crystal & symmetry & theory & refractive index at long wavelengths & electronic permittivity & refractive index at 589 nm & birefringence at long wavelengths & birefringence at 589 nm & Abbe number \\
\hline
C$_{12}$H$_{21}$NO$_3$S & P2$_1$ & r2SCAN+rVV10 shifted to the HSE06 gap & 1.61 & 2.59 & 1.62 & 0.041 & 0.043 & 58 \\